First-principles data

Na2CrO4 (010) surface (#63), top layer a half layer of O, then Na, from the bulk band edges; r²SCAN; ionization potential: 7.37 eV
BaZn2Si2O7 (111) surface (#63), top layer Ba, then 2 O, from the bulk band edges; HSE; ionization potential: 6.63 eV
LaYO3 (101) surface (#73), top layer YO2, then O, from the bulk band edges; HSE; ionization potential: 5.38 eV
Ba4Zr3TiO12 (110) surface (#107), top layer a half layer of O, then Ba2ZrTiO2, from the bulk band edges; r²SCAN; ionization potential: 6.06 eV
K2SnSe3 (001) surface (#2), top layer Se, then K, from the bulk band edges; HSE; ionization potential: 5.37 eV
AgCu3O2 (0001) surface (#166), top layer O, then AgCu3, from the bulk band edges; r²SCAN; ionization potential: 5.13 eV
MgHg2S3 (100) surface (#36), top layer HgS, then MgS, from the bulk band edges; HSE; ionization potential: 6.46 eV
CdSnSbP (110) surface (#9), top layer a half layer of Sb, then Cd, Sb and Sn, from the bulk band edges; r²SCAN+rVV10; ionization potential: 4.33 eV
Na3InCl6 (10-10) surface (#163), top layer a half layer of Na, then 2 Cl, from the bulk band edges; r²SCAN+rVV10; ionization potential: 7.41 eV
MgAlO(PO4) (#14), (100) slab, top layer Mg, then O, from the bulk band edges; HSE; ionization potential: 9.61 eV
Cu2B2SeS3 (11-1) surface (#5), top layer S, then Cu, from the bulk band edges; HSE; ionization potential: 5.73 eV
AgCuCdSiS4 (I-4), (103) surface, ending in Ag over S, from the bulk band edges; r²SCAN; ionization potential: 5.43 eV
ScSe2 (C2/m), (001) surface, ending in Se over ScSe, from the bulk band edges; r²SCAN; ionization potential: 5.13 eV
Rb2ZnI4 (001) surface (#11), top layer Rb, then I, from the bulk band edges; HSE; ionization potential: 5.74 eV
Y2ZrS5 (001) surface (#62), top layer S, then 3 S, from the bulk band edges; r²SCAN; ionization potential: 6.29 eV
CaAl4O7 (100) surface (#15), top layer a half layer of CaO, then AlO2, from the bulk band edges; r²SCAN; ionization potential: 6.56 eV
Zn3P2S8 (P-4n2), (001) surface, ending in half a plane of Zn over Zn and 2 S, from the bulk band edges; HSE; ionization potential: 7.35 eV
Ba2YMoO6 (001) surface (#2), top layer YMoO4, then O, from the bulk band edges; HSE; ionization potential: 4.11 eV
RbC2N7O6 (P-1), (010) surface, ending in O over O and N, from the bulk band edges; HSE; ionization potential: 8.04 eV
Na2CuAs (110) surface (#63), top layer Na, then As, from the bulk band edges; r²SCAN; ionization potential: 2.83 eV
Zn4TeSe3 (R3m), (10-116) surface, ending in Zn4TeSe3 over Zn4TeSe3, from the bulk band edges; r²SCAN+rVV10; ionization potential: 5.19 eV
Sr2ZnN2 (101) surface (#139), top layer Sr, then N, from the bulk band edges; HSE; ionization potential: 2.17 eV
KTeOF3 (20-1) surface (#4), top layer a half layer of F, then K, Te, a half layer of F and O2F2, from the bulk band edges; r²SCAN; ionization potential: 7.22 eV
KCdGeAs2 (110) surface (#2), top layer Cd, then As, from the bulk band edges; r²SCAN+rVV10; ionization potential: 3.90 eV